crystal  symmetry  method  remark  magnetic moment [μB per atom]
MgCl2  I-42d  r²SCAN  -  0.0
GdIrSn  P-62m  r²SCAN  -  2.4
LiCl·H2O  Pmma  r²SCAN  -  0.0
1:2 ordered perovskite Ba3MgNb2O9  -  r²SCAN  -  0.0
FeBe4Al  F-43m  r²SCAN  -  0.0
Tb2ThNi2  C2/m  BEEF-vdW  4f moments left out  0.0
GdOBr  P-6m2  r²SCAN  -  0.0
K2PO4  C2/m  r²SCAN  -  0.0
Re6Te3Se8  P1  r2SCAN+rVV10  -  0.0
NdRh4B4  P4_2/nmc  r²SCAN  4f moments left out  0.0
Tl2BaCr2O8  R-3m  r²SCAN  -  0.0
NiIn2  P4/mmm  r²SCAN  -  0.0
ThCr2Si2-type SrCo2Si2  I4/mmm  r²SCAN  -  0.0
CsRu2As2  I4/mmm  PBE  -  0.0
PrPdP  P6_3/mmc  r²SCAN  4f moments left out  0.0
WSiO5  P4/n  r2SCAN+rVV10  -  0.0
1T-Nb2CS2  -  r2SCAN+rVV10  -  0.0
Ra2Ir  Fm-3m  r2SCAN+rVV10  -  0.0
Ba3PbNd8Pd4O20  Pnc2  r²SCAN  4f moments left out  0.0
half-Heusler YPdBi  -  r²SCAN  -  0.0
ZnBe2O3  Cc  r²SCAN  -  0.0
Ga4SbAs3  I-42m  r2SCAN+rVV10  -  0.0
LiAgO2  Cmme  r2SCAN+rVV10  -  0.0
α-ZrNCl  Pmmn  vdW-DF-cx  -  0.0